Simulation summary

With r2SCAN meta-GGA, we obtain for the (0001) surface of Mg2NbRh3 in P-3m1 (ending in half a plane of Rh over Mg) an isotropic part of the surface stress tensor (positive for tension) of 1.7 N/m.
Calculations on a ZrTbSb(103) slab in I4/mmm, No. 139 (terminated by a half-occupied layer of Zr, with Sb beneath) with r2SCAN+rVV10 yield an isotropic part of the surface stress tensor (positive for tension) of 0.9 N/m.